First-principles data

crystal  method  work of separation [J/m²]  shortest distance across [Å]  contact potential [eV]
film of TmAu(100) on TiSi(110), coincidence cell 2  r2SCAN+rVV10  2.63  2.68  -0.761